Computed values

r2SCAN+rVV10 with HSE06 band edges gives a film of orthorhombic Ni2Si(100) on tetragonal PtS(101) (remark: this method failed a lab check: a barrier's change between two metals on one substrate) an n-type Schottky barrier of 0.666 eV and a p-type Schottky barrier of 0.901 eV. r2SCAN+rVV10 gives rhombohedral GaBO3(10-11) with an orthorhombic GeF2(011) overlayer a work of separation (WoS) of 0.641 J/m2, a closest atomic contact across the interface of 1.90 Å and an interface dipole barrier of -0.370 eV. r2SCAN+rVV10 predicts that B3 AlSb(110) with a monoclinic ScNbO4(110) overlayer has a work of separation (WoS) of 0.734 J/m2, a closest atomic contact across the interface of 1.76 Å and an interface dipole barrier of -0.614 eV. r2SCAN+rVV10 gives tetragonal PbTiO3(100) with a cubic GaAs(100) overlayer a work of separation (WoS) of 1.21 J/m2, a closest atomic contact across the interface of 1.88 Å and an interface dipole barrier of 0.579 eV. r2SCAN+rVV10 with HSE06 band edges predicts that hexagonal YCuO2(11-20) covered by trigonal Te(10-10) has a valence band offset ΔE_v (positive if lower in the substrate) of 0.724 eV and a conduction band offset ΔE_c (positive if lower in the substrate) of -2.79 eV. r2SCAN+rVV10 predicts that a BiOCl/Bi2Te2Se heterobilayer has an interfacial binding energy (E_b) of 11.8 meV/Å^2, a van der Waals gap of 3.49 Å and an interfacial dipole step ΔV of -0.0456 eV. r2SCAN+rVV10 gives tetragonal BaTe2(112) with a face-centered cubic Au(110) overlayer a closest atomic contact across the interface of 2.72 Å and an interface dipole barrier of 1.33 eV. r2SCAN+rVV10 predicts that cubic HfPdSn(110) with a cubic ScNiBi(110) overlayer has a work of separation (WoS) of 3.57 J/m2, a closest atomic contact across the interface of 2.60 Å and an interface dipole barrier of -0.515 eV.